* surface reaction CHNH2_ads → NH2_ads + CH_ads over Ir(111): RPBE//rev-vdW-DF2 intrinsic activation energy of the surface step, from the adsorbed reactant 1.06 eV
* the reaction Mo((CH3)3CN)(N(CH3)2)* → Mo(N(CH3)2)* + (CH3)3CN* on Mo(111): RPBE//rev-vdW-DF2 intrinsic activation energy of the surface step, from the adsorbed reactant 1.35 eV
* *TiHNCl → *TiHN + *Cl on the N/Ti-terminated TiN(100) facet: RPBE//rev-vdW-DF2 intrinsic activation energy of the surface step, from the adsorbed reactant 1.33 eV
* the reaction CHCCHC* → CCHCC* + H* on Al/Ir-terminated IrAl(110): optB88-vdW//rev-vdW-DF2 (remark: the same calculation in rev-vdW-DF2 missed its lab check; a much lower path may exist) intrinsic activation energy of the surface step, from the adsorbed reactant 1.35 eV
* elementary step cyclo[C(C(CH)(CH3))CCHC(CH3)(O)CHCH]* -> cyclo[C(C(C)(CH3))CCHC(CH3)(O)CHCH]* + H* on the Ru(10-11) surface: r²SCAN+rVV10//rev-vdW-DF2 (remark: the same calculation in rev-vdW-DF2 missed its lab check) intrinsic activation energy of the surface step, from the adsorbed reactant 0.57 eV
* the reaction C2H5* → CH3CH* + H* on Rh(211): r²SCAN+rVV10//rev-vdW-DF2 (remark: the same calculation in rev-vdW-DF2 missed its lab check; the slab's lower magnetic state isn't used) intrinsic activation energy of the surface step, from the adsorbed reactant 0.32 eV
* the reaction AlH3* → AlH2* + H* on Al/Rh-terminated RhAl(110): optB88-vdW//rev-vdW-DF2 (remark: the same calculation in rev-vdW-DF2 missed its lab check) intrinsic activation energy of the surface step, from the adsorbed reactant 0.04 eV, transition-state energy referenced to the vapor-phase reactant -3.00 eV
* CH2OH* dissociation to HCHO* + H* at the (111) surface of copper: optB88-vdW//rev-vdW-DF2 (remark: the same calculation in rev-vdW-DF2 missed its lab check) intrinsic activation energy of the surface step, from the adsorbed reactant 0.99 eV